First-principles data

| compound | space group | functional | average atomic basin volume of copper from Bader analysis [Å^3] | average atomic basin volume of nickel from Bader analysis [Å^3] | average atomic basin volume of gallium from Bader analysis [Å^3] | average atomic basin volume of fluorine from Bader analysis [Å^3] |
|---|---|---|---|---|---|---|
| CuNiGaF6 | No. 163 | r²SCAN+U | 12.7 | 9.0 | 6.6 | 13.0 |